{"compound": "hydrogen transfer to the surface (SiH2I2* → SiHI2* + H*) on Si-terminated TaSi2(10-12) with an initial Si adatom density of 11.8 nm⁻²", "system": "1.53 nm² cell", "method": "RPBE//rev-vdW-DF2", "remark": "it binds differently on the clean surface; the clean surface's value is doubtful", "change in transition-state energy from the clean surface, with both energies relative to the gas [eV]": 0.75}
{"compound": "the reaction H2* → 2 H* on Si-terminated IrSi(011) (axes b < a < c) precovered with 15.3 Si per nm²", "system": "1.57 nm² cell", "method": "optB88-vdW//rev-vdW-DF2", "remark": "the same calculation in rev-vdW-DF2 missed its lab check on clean surfaces' barriers; the layer is metastable; the clean surface was searched harder than the layer; the clean surface's value is doubtful", "change in transition-state energy from the clean surface, with both energies relative to the gas [eV]": 0.14}
{"compound": "reaction Rh(MeCp)(chd)* → Rh(MeCp)* + chd* on Rh(111) precovered with 5.7 NH per nm²", "system": "1.57 nm² cell, chd: 1,3-cyclohexadiene", "method": "optB88-vdW//rev-vdW-DF2", "remark": "the same calculation in rev-vdW-DF2 missed its lab check on clean surfaces' barriers; DFT didn't follow the whole path; it binds differently on the clean surface; the clean surface's value is doubtful", "change in transition-state energy from the clean surface, with both energies relative to the gas [eV]": 0.77}
{"compound": "reaction Ru(Me-amd)2(CO)2* → Ru(Me-amd)(CO)2* + Me-amd* on Al-terminated RuAl(100) precovered with 4.3 C2H5 per nm²", "system": "1.61 nm² cell, Me-amd: N,N'-dimethylacetamidinate", "method": "optB88-vdW//rev-vdW-DF2", "remark": "the same calculation in rev-vdW-DF2 missed its lab check on clean surfaces' barriers; the barrier may be too high, as the path starts above the reactants' lowest state; only an estimate, as no saddle converged; it binds differently on the clean surface; the clean surface's value is doubtful", "change in transition-state energy from the clean surface, with both energies relative to the gas [eV]": 1.92}
{"compound": "reaction Ir(EtCp)(cod)* → Ir(cod)* + (EtCp)* on Ir(211) precovered with 7.7 NH per nm²", "system": "1.82 nm² cell, cod: 1,5-cyclooctadiene", "method": "rev-vdW-DF2", "remark": "this method missed its lab check on clean surfaces' barriers; the saddle has no imaginary mode on a rigid slab; the clean surface was searched harder than the layer; DFT didn't follow the whole path; it binds differently on the clean surface", "change in transition-state energy from the clean surface, with both energies relative to the gas [eV]": 3.91}
{"compound": "MoOCl4(a) → MoCl4(a) + O(a) on Si-terminated Mo3Si(110) predosed to a coverage of 5.2 I atoms/nm²", "system": "1.35 nm² cell", "method": "RPBE//rev-vdW-DF2", "remark": "the layer rearranges into a higher form than its reference, and a lower one may exist; it binds differently on the clean surface", "change in transition-state energy from the clean surface, with both energies relative to the gas [eV]": 2.77}
{"compound": "Ti(CH3)Cl3* dissociation to Ti(CH2)Cl3* + H* over Cl-precovered (10.3 nm⁻²), Si-terminated C54-TiSi2(111)", "system": "1.36 nm² cell", "method": "r2SCAN+rVV10//rev-vdW-DF2", "remark": "the same calculation in rev-vdW-DF2 missed its lab check on clean surfaces' barriers; the layer has a lower arrangement that the search missed; the surface itself rearranges; counts from the reactant's rearranged layer; the top may be too high, as its layer is in a higher form than the reactant's; may include a further rebuilding of the surface; the clean surface was searched harder than the layer; it binds differently on the clean surface", "change in transition-state energy from the clean surface, with both energies relative to the gas [eV]": 1.71}
{"compound": "the reaction SiHCl3* → SiHCl2* + Cl* on Si-terminated MnP-type RhSi(011) (axes b < a < c) precovered with 7.6 Cl per nm²", "system": "1.58 nm² cell", "method": "optB88-vdW//rev-vdW-DF2", "remark": "the same calculation in rev-vdW-DF2 missed its lab check on clean surfaces' barriers; the layer rearranges into a higher form than its reference, and a lower one may exist; the clean surface's value is doubtful; it binds differently on the clean surface", "change in transition-state energy from the clean surface, with both energies relative to the gas [eV]": 2.09}
{"compound": "dissociation of adsorbed (CH3)3CNH2 into CH3C(CH2)(CH3)NH2* and H* on Ru(0001) bearing 1.3 hexafluoroacetylacetonate per nm²", "system": "1.59 nm² cell, hfac: hexafluoroacetylacetonate", "method": "rev-vdW-DF2", "remark": "this method missed its lab check on clean surfaces' barriers; the clean surface's cell may differ in width", "change in transition-state energy from the clean surface, with both energies relative to the gas [eV]": -0.70}
{"compound": "the reaction Ti(CH3)Cl3* → Ti(CH3)Cl2* + Cl* on Al-terminated Al3Ti(110) precovered with 17.9 Ti per nm²", "system": "1.4 nm² cell", "method": "r2SCAN+rVV10//rev-vdW-DF2", "remark": "the same calculation in rev-vdW-DF2 missed its lab check on clean surfaces' barriers; the surface itself rearranges; the program warned about an electronic state; the clean surface was searched harder than the layer", "change in transition-state energy from the clean surface, with both energies relative to the gas [eV]": -4.95}
{"compound": "reaction Mo((CH3)3CN)2(N(CH3)2)2* → Mo((CH3)3CN)(N(CH3)2)2* + (CH3)3CN* on Si-terminated tetragonal MoSi2(112) precovered with 4.8 H per nm²", "system": "1.65 nm² cell", "method": "r2SCAN+rVV10//rev-vdW-DF2", "remark": "the same calculation in rev-vdW-DF2 missed its lab check on clean surfaces' barriers; the clean surface was searched harder than the layer; the clean surface's value is doubtful", "change in transition-state energy from the clean surface, with both energies relative to the gas [eV]": 0.07}
{"compound": "the reaction Al(CH3)2Cl* → Al(CH3)Cl* + CH3* on Al-terminated γ-TiAl(110) precovered with 17.5 F per nm²", "system": "1.37 nm² cell", "method": "optB88-vdW//rev-vdW-DF2", "remark": "the same calculation in rev-vdW-DF2 missed its lab check on clean surfaces' barriers; the layer has a lower arrangement that the search missed; the barrier may be too high, as the path starts above the reactants' lowest state; the surface itself rearranges; the search may have missed a lower arrangement of the layer; may include a further rebuilding of the surface; DFT didn't follow the whole path; it binds differently on the clean surface", "change in transition-state energy from the clean surface, with both energies relative to the gas [eV]": 0.92}
{"compound": "reaction Mo(N(CH3)2)4* + H* → Mo(N(CH3)2)3* + HN(CH3)2* on Mo(321) precovered with 10.8 H per nm²", "system": "1.67 nm² cell", "method": "rev-vdW-DF2", "remark": "this method missed its lab check on clean surfaces' barriers; the clean surface was searched harder than the layer; only an estimate, as no saddle converged; the clean surface's cell may differ in width; the clean surface's value is doubtful", "change in transition-state energy from the clean surface, with both energies relative to the gas [eV]": 1.88}
{"compound": "dissociation of adsorbed Ni(CH2CHCH2)2 into adsorbed Ni(CH2CHCH2) and CH2CHCH2 on the Ni/Si-terminated NiSi(111) surface bearing 5.2 CH3 per nm²", "system": "1.16 nm² cell", "method": "optB88-vdW//rev-vdW-DF2", "remark": "the same calculation in rev-vdW-DF2 missed its lab check on clean surfaces' barriers; the saddle has no imaginary mode on a rigid slab; the surface itself rearranges; the layer rearranges into a higher form than its reference, and a lower one may exist; getting through the layer probably has a higher barrier; the saddle is mainly another motion than the bond's breaking; it binds differently on the clean surface", "change in transition-state energy from the clean surface, with both energies relative to the gas [eV]": 2.58}
{"compound": "Ni(CH2CHCH2)(CH2CCH2)–H bond-breaking step Ni(CH2CHCH2)2* → Ni(CH2CHCH2)(CH2CCH2)* + H* on Ni-terminated δ-Ni2Si(100) (b < a < c) with 4.8 I nm⁻² preadsorbed", "system": "1.05 nm² cell", "method": "rev-vdW-DF2", "remark": "this method missed its lab check on clean surfaces' barriers; the barrier may be too high, as the path starts above the reactants' lowest state; the layer rearranges into a higher form than its reference, and a lower one may exist; it binds differently on the clean surface", "change in transition-state energy from the clean surface, with both energies relative to the gas [eV]": 2.44}
{"compound": "splitting of surface-bound Al(CH3)2Cl into surface-bound Al(CH3)2 and Cl on the Al/Rh-terminated (110) face of RhAl already carrying 11.9 adsorbed fluorine atoms per square nanometer", "system": "1.01 nm² cell", "method": "rev-vdW-DF2", "remark": "this method missed its lab check on clean surfaces' barriers; the layer has a lower arrangement that the search missed; the surface itself rearranges; may include a further rebuilding of the surface; it binds differently on the clean surface", "change in transition-state energy from the clean surface, with both energies relative to the gas [eV]": 0.04}
{"compound": "reaction Al(CH3CH(CH2)CH3)3* → Al(CH3CH(CH2)CH3)2* + CH3CH(CH2)CH3* on Al/Ni-terminated NiAl(110) precovered with 1.2 iPr-amd per nm²", "system": "1.64 nm² cell, iPr-amd: N,N'-diisopropylacetamidinate", "method": "rev-vdW-DF2", "remark": "this method missed its lab check on clean surfaces' barriers; getting through the layer probably has a higher barrier; it binds differently on the clean surface", "change in transition-state energy from the clean surface, with both energies relative to the gas [eV]": 0.93}
{"compound": "reaction NiCp(NO)* → Ni(Cp)* + NO* on Si-terminated NiSi2(111) precovered with 7.8 H per nm²", "system": "1.15 nm² cell", "method": "rev-vdW-DF2", "remark": "this method missed its lab check on clean surfaces' barriers; the layer rearranges into a higher form than its reference, and a lower one may exist; it binds differently on the clean surface", "change in transition-state energy from the clean surface, with both energies relative to the gas [eV]": 1.14}
{"compound": "reaction SiH4* → SiH3* + H* on Ru/Si-terminated CsCl-type RuSi(110) precovered with 13.4 O per nm²", "system": "0.97 nm² cell", "method": "RPBE//rev-vdW-DF2", "remark": "the layer has a lower arrangement that the search missed; the surface itself rearranges; counts from the reactant's rearranged layer; the top may be too high, as its layer is in a higher form than the reactant's; may include a further rebuilding of the surface; DFT didn't follow the whole path; an earlier saddle may be higher; it binds differently on the clean surface", "change in transition-state energy from the clean surface, with both energies relative to the gas [eV]": 1.65}
{"compound": "ScCl3* → ScCl2* + Cl* on Al/Sc-terminated Al3Sc(111) with 5.2 preadsorbed C2H5 per nm²", "system": "1.16 nm² cell", "method": "rev-vdW-DF2", "remark": "this method missed its lab check on clean surfaces' barriers; the saddle has no imaginary mode on a rigid slab; the layer rearranges into a higher form than its reference, and a lower one may exist; getting through the layer probably has a higher barrier; it binds differently on the clean surface", "change in transition-state energy from the clean surface, with both energies relative to the gas [eV]": 1.66}
{"compound": "elementary step SiH3N(CH3)2* → N(CH3)2* + SiH3* over the Si termination of NbSi2(10-12) in the presence of preadsorbed iodine (5.2 atoms/nm²)", "system": "1.53 nm² cell", "method": "rev-vdW-DF2", "remark": "this method missed its lab check on clean surfaces' barriers; the layer rearranges into a higher form than its reference, and a lower one may exist; it binds differently on the clean surface; further bonds break past the saddle", "change in transition-state energy from the clean surface, with both energies relative to the gas [eV]": 2.07}